Calculated properties

With HISS, we obtain for a complex of P incorporated on the Si sublattice and Mg incorporated on the Si sublattice in α-quartz SiO2 (P3_221) (net spin 0 μB at charge +1 and 1 μB at charge 0, in a metastable form at charge 0) (remark: it has rearranged away from the named sites; a lower electronic state was found; such values missed their lab check) a relaxation energy (charge +1, from the geometry of charge 0) of 3.42 eV and a relaxation energy (charge 0, from the geometry of charge +1) of 6.07 eV.